Simulation summary

Co2TaGa (Fm-3m) was studied in r²SCAN, where its magnetisation equals 0.45 T and its spin polarisation at Fermi level equals 100 %.
BaCu4Se4 (I4/m) was studied in r²SCAN, where its quadrupole coupling size (Cu) equals 11.3 MHz, its highest NQR line (Cu) equals 5.71 MHz, its field gradient Vzz (Se) equals -13.3 ×10²¹ V/m² and its field gradient's asymmetry (Se) equals 0.76.
Within r²SCAN, B1 Sc3 Tl1 (Pm-3m) is found to have an absorption of a small sphere in water (400 to 700 nm) of 14 μm²/μm³ and an absorption of a small sphere in water (700 to 1350 nm) of 6.3 μm²/μm³.
ordered Rb1.5K0.5MgCl4 (P-3m1) was studied in r²SCAN+rVV10 shifted to the HSE06 gap, where its onset of direct absorption at 1 per μm equals 6.28 eV, its calculated onset above band gap equals 0.05 eV, its onset of direct absorption at 10 per μm equals 7.34 eV, its direct absorption at 589 nm equals 0.00 per μm and its efficiency of an ideal solar cell 0.5 μm thick by direct absorption equals 0.0 %.
Within r²SCAN, Ge3 La2 Li1 Pt4 (P-4m2) is found to have a quadrupole coupling size (La) of 27.3 MHz and a highest NQR line (La) of 5.84 MHz.
Within r²SCAN, Ba1 Ca2 Si2 (P21/m) is found to have a mean Bader charge (Ba) of 1.17 e, a mean Bader charge (Ca) of 1.30 e and a mean Bader charge (Si) of -1.89 e.
Within r²SCAN, Ca1 La3 Pd4 (Im-3m) is found to have a shear modulus of 20.4 GPa, a Young's modulus of 55.8 GPa, a Poisson ratio of 0.37, a density of 7.67 g/cm³, a hydrostatic bulk modulus of 71.7 GPa and a universal anisotropy index of 0.37.
SnGeOF2 (C2/m) was studied in r²SCAN+rVV10, where its energy above hull equals 85 meV/atom, its cohesive energy equals 4.38 eV/atom, its density equals 4.78 g/cm³ and its formation energy with spin-orbit coupling equals -1.947 eV/atom.
Within r²SCAN+rVV10, Cl2 Hf1 I2 (P2/c) is found to have a quadrupole coupling size (I) of 304 MHz, a highest NQR line (I) of 87.2 MHz, a field gradient Vzz (Cl) of -7.15 ×10²¹ V/m², a field gradient's asymmetry (Cl) of 0.66, a quadrupole coupling size (Cl) of 14.1 MHz and a highest NQR line (Cl) of 7.55 MHz.
Within r²SCAN, Ca3 Mo1 O6 (C2/m) is found to have a mean Bader basin volume (Ca) of 12.0 Å³, a mean Bader basin volume (Mo) of 8.3 Å³ and a mean Bader basin volume (O) of 14.3 Å³.
Within r²SCAN+U, ordered Ba0.5Sr0.5Fe2O4 (P-31m) is found to have a shear modulus of 34.8 GPa, a Young's modulus of 93.0 GPa, a Poisson ratio of 0.34, a density of 4.59 g/cm³, a hydrostatic bulk modulus of 94.3 GPa and a universal anisotropy index of 0.25.
Ir1 Na2 O6 Rb3 (C2/m) was studied in r²SCAN, where its electrons per atom (filled shells, Rb 4p) equals 5.9, its band centre from the Fermi level (filled shells, Rb 4p) equals -10.86 eV, its electrons per atom (filled shells, Ir 5d) equals 5.9, its band centre from the Fermi level (filled shells, Ir 5d) equals -5.56 eV, its electrons per atom (filled shells, O 2p) equals 5.0 and its band centre from the Fermi level (filled shells, O 2p) equals -2.41 eV.